DFT results

| crystal | system | method | remark | trap energy ET − EV for the 0/-1 transition, with respect to the Si0.25Ge0.75 valence band [eV] |
|---|---|---|---|---|
| a regular Si-Si bond with added H near the interface of SiO2 on relaxed Si0.25Ge0.75(001) | 0.7 Å into the Si0.25Ge0.75 from interface 2 | hybrid DFT (HSE06) | one site in one model; a metastable level; the passivant doesn't stay bonded at the defect; the defect moves or rebonds away from this site; its rebonding leaves an atom further out short of a bond; this method missed its lab check | 0.31 |